{"formula": "C1 Hf3 N3 Ti1", "sg": "Pm-3m, no. 221", "xc": "SevenNet-l3i5 (machine-learned potential)", "longitudinal speed of sound in a polycrystal [km/s]": 6.379, "transverse speed of sound in a polycrystal [km/s]": 3.552, "elastic Debye temperature [K]": 521.4}
{"formula": "Nb3 Ni8 V1", "sg": "Immm, no. 71", "xc": "DFT (PBEsol)", "remark": "doubtful: it relaxed to a cell whose proportions differ from the given one's by over 8%", "longitudinal speed of sound in a polycrystal [km/s]": 5.878, "transverse speed of sound in a polycrystal [km/s]": 2.659, "elastic Debye temperature [K]": 385.6}
{"formula": "Ca2Sn3PbTe6", "sg": "C2", "xc": "DFT (PBEsol)", "remark": "doubtful: it relaxed to a cell whose proportions differ from the given one's by over 8%", "longitudinal speed of sound in a polycrystal [km/s]": 3.565, "transverse speed of sound in a polycrystal [km/s]": 2.030, "elastic Debye temperature [K]": 212.0}
{"formula": "Ca3 Ga1 O1", "sg": "Pm-3m, no. 221", "xc": "MACE-MPA-0 (machine-learned potential)", "longitudinal speed of sound in a polycrystal [km/s]": 5.537, "transverse speed of sound in a polycrystal [km/s]": 3.166, "elastic Debye temperature [K]": 372.5}
{"formula": "Ag1 Au2 Cu3 In3 Y3", "sg": "Imm2, no. 44", "xc": "DFT (PBEsol)", "longitudinal speed of sound in a polycrystal [km/s]": 3.811, "transverse speed of sound in a polycrystal [km/s]": 1.755, "elastic Debye temperature [K]": 220.4}
{"formula": "BeMg2CdTe4", "sg": "P-42m", "xc": "DFT (PBEsol)", "longitudinal speed of sound in a polycrystal [km/s]": 3.708, "transverse speed of sound in a polycrystal [km/s]": 1.866, "elastic Debye temperature [K]": 199.7}
{"formula": "Nb1 Pb1 Rh1", "sg": "F-43m, no. 216", "xc": "SevenNet-l3i5+D3(BJ) (machine-learned potential)", "longitudinal speed of sound in a polycrystal [km/s]": 3.675, "transverse speed of sound in a polycrystal [km/s]": 0.914, "elastic Debye temperature [K]": 114.1}
{"formula": "Hf3 Mg1 Zn1 Zr1", "sg": "I4/mmm, no. 139", "xc": "DFT (PBEsol)", "longitudinal speed of sound in a polycrystal [km/s]": 3.912, "transverse speed of sound in a polycrystal [km/s]": 2.133, "elastic Debye temperature [K]": 258.2}
{"formula": "Au1 Ga1 Mg1 Y1", "sg": "F-43m, no. 216", "xc": "MACE-MPA-0 (machine-learned potential)", "longitudinal speed of sound in a polycrystal [km/s]": 3.786, "transverse speed of sound in a polycrystal [km/s]": 1.898, "elastic Debye temperature [K]": 230.8}
{"formula": "Ce2Co2Si3Ge3", "sg": "C2", "xc": "DFT (PBEsol)", "longitudinal speed of sound in a polycrystal [km/s]": 5.501, "transverse speed of sound in a polycrystal [km/s]": 3.079, "elastic Debye temperature [K]": 400.7}
{"formula": "Ba1 Cu2 O4 Se2 Sr3", "sg": "I4mm, no. 107", "xc": "DFT (PBEsol)", "longitudinal speed of sound in a polycrystal [km/s]": 4.640, "transverse speed of sound in a polycrystal [km/s]": 2.615, "elastic Debye temperature [K]": 331.3}
{"formula": "Br3 Cl3 Cs2 Pb2", "sg": "Cm, no. 8", "xc": "DFT (PBEsol)", "longitudinal speed of sound in a polycrystal [km/s]": 2.353, "transverse speed of sound in a polycrystal [km/s]": 1.194, "elastic Debye temperature [K]": 121.6}
{"formula": "Ca1 Sb4 Sr1", "sg": "P-1, no. 2", "xc": "DFT (PBEsol)", "longitudinal speed of sound in a polycrystal [km/s]": 3.242, "transverse speed of sound in a polycrystal [km/s]": 1.879, "elastic Debye temperature [K]": 202.4}
{"formula": "Cs1 K1 O3 Pb2", "sg": "C2, no. 5", "xc": "HSE06 hybrid DFT", "longitudinal speed of sound in a polycrystal [km/s]": 2.298, "transverse speed of sound in a polycrystal [km/s]": 1.322, "elastic Debye temperature [K]": 148.9}
{"formula": "Al3 Ga1 Te6", "sg": "P1, no. 1", "xc": "r2SCAN meta-GGA", "longitudinal speed of sound in a polycrystal [km/s]": 3.208, "transverse speed of sound in a polycrystal [km/s]": 1.896, "elastic Debye temperature [K]": 195.7}
{"formula": "Au1 Cu1 Sn1", "sg": "F-43m, no. 216", "xc": "PET-OMAD-S (machine-learned potential)", "longitudinal speed of sound in a polycrystal [km/s]": 3.208, "transverse speed of sound in a polycrystal [km/s]": 1.049, "elastic Debye temperature [K]": 134.2}
{"formula": "Ge1 Mn1 Rh1 Ru1", "sg": "F-43m, no. 216", "xc": "MACE-MPA-0 (machine-learned potential)", "longitudinal speed of sound in a polycrystal [km/s]": 5.920, "transverse speed of sound in a polycrystal [km/s]": 2.940, "elastic Debye temperature [K]": 408.8}
{"formula": "Nb6IrSn", "sg": "Pm-3", "xc": "PET-MAD-S 1.6 (machine-learned potential)", "longitudinal speed of sound in a polycrystal [km/s]": 4.800, "transverse speed of sound in a polycrystal [km/s]": 2.445, "elastic Debye temperature [K]": 311.5}
{"formula": "Y2CuIr", "sg": "P4/mmm", "xc": "DFT (PBEsol)", "longitudinal speed of sound in a polycrystal [km/s]": 4.268, "transverse speed of sound in a polycrystal [km/s]": 2.161, "elastic Debye temperature [K]": 267.4}
{"formula": "Ir1 Pt10 Rh1", "sg": "C2/m, no. 12", "xc": "DFT (PBEsol)", "longitudinal speed of sound in a polycrystal [km/s]": 4.451, "transverse speed of sound in a polycrystal [km/s]": 2.066, "elastic Debye temperature [K]": 282.0}
{"formula": "cubic MgO2", "xc": "r2SCAN meta-GGA", "longitudinal speed of sound in a polycrystal [km/s]": 9.068, "transverse speed of sound in a polycrystal [km/s]": 5.353, "elastic Debye temperature [K]": 837.6}
{"formula": "Mn1 Mo2 Ti1", "sg": "F-43m, no. 216", "xc": "MACE-MPA-0 (machine-learned potential)", "longitudinal speed of sound in a polycrystal [km/s]": 6.226, "transverse speed of sound in a polycrystal [km/s]": 3.169, "elastic Debye temperature [K]": 431.7}
{"formula": "Al6 Cu1 Ru1", "sg": "Fm-3m, no. 225", "xc": "DFT (PBEsol)", "longitudinal speed of sound in a polycrystal [km/s]": 5.918, "transverse speed of sound in a polycrystal [km/s]": 2.455, "elastic Debye temperature [K]": 340.8}
{"formula": "Ga3 Ge4 Pt4 Zn1", "sg": "P-43m, no. 215", "xc": "MACE-MPA-0 (machine-learned potential)", "longitudinal speed of sound in a polycrystal [km/s]": 3.439, "transverse speed of sound in a polycrystal [km/s]": 1.315, "elastic Debye temperature [K]": 169.3}